First-principles data

r2SCAN+U gives V2O3F (Amm2) a density ρ of 4.47 g/cm³. When V2O3F (rutile, P42/mnm) is measured, the density is 4.57 g/cm³ (X-ray density, X-ray cell).

r2SCAN+rVV10 gives K<sub>2</sub>BaSrAs<sub>2</sub> (Pmn2<sub>1</sub>) a density ρ of 3.60 g/cm³, an E<sub>hull</sub> (compound itself excluded from the hull) of 18 meV atom⁻¹ and a cohesive energy of the solid of 3.02 eV atom⁻¹.

r2SCANh predicts that SrPdSi3 (I4mm) has a density ρ of 5.01 g/cm³.

r²SCAN gives Cd<sub>2</sub>P<sub>2</sub>Se<sub>6</sub> (R-3) a density ρ of 4.81 g/cm³, an E<sub>hull</sub> (compound itself excluded from the hull) of -72 meV atom⁻¹ and a cohesive energy of the solid of 2.83 eV atom⁻¹. In the lab, it shows a density of 5.12 g/cm³ (rhombohedral, experimental density).

r²SCAN predicts that CuPtF6 (P-1) has a density ρ of 6.38 g/cm³, an E<sub>hull</sub> (compound itself excluded from the hull) of -69 meV atom⁻¹ and a cohesive energy of the solid of 3.51 eV atom⁻¹.

r2SCAN+U gives RbV<sub>2</sub>O<sub>5</sub> (Cc) a density ρ of 3.34 g/cm³.

r²SCAN predicts that NbPdP<sub>8</sub> (P-1) has a density ρ of 4.27 g/cm³, an E<sub>hull</sub> (compound itself excluded from the hull) of 104 meV atom⁻¹, a cohesive energy of the solid of 4.04 eV atom⁻¹ and a N(E<sub>F</sub>) of 0.35 per eV per atom.

r2SCAN+rVV10 predicts that Li<sub>2</sub>EuSiO<sub>4</sub> (I-42m) has a density ρ of 4.90 g/cm³ and a cohesive energy of the solid of 5.64 eV atom⁻¹.

r²SCAN gives Ca<sub>2</sub>YN<sub>2</sub> (P-3m1) a density ρ of 3.28 g/cm³, an E<sub>hull</sub> (compound itself excluded from the hull) of 12 meV atom⁻¹, a cohesive energy of the solid of 4.88 eV atom⁻¹ and a N(E<sub>F</sub>) of 0.15 per eV per atom.

r2SCAN+rVV10 predicts that TlBiO2 (P21/m) has a density ρ of 9.23 g/cm³, an E<sub>hull</sub> (compound itself excluded from the hull) of -6 meV atom⁻¹ and a cohesive energy of the solid of 3.75 eV atom⁻¹.

r²SCAN gives AlPS<sub>4</sub> (P222) a density ρ of 1.88 g/cm³, an E<sub>hull</sub> (compound itself excluded from the hull) of 13 meV atom⁻¹ and a cohesive energy of the solid of 3.82 eV atom⁻¹.

r2SCAN+rVV10 predicts that Co<sub>3</sub>CrO<sub>8</sub>H<sub>4</sub> (R3) has a density ρ of 5.59 g/cm³, an E<sub>hull</sub> (compound itself excluded from the hull) of 107 meV atom⁻¹ and a cohesive energy of the solid of 4.53 eV atom⁻¹.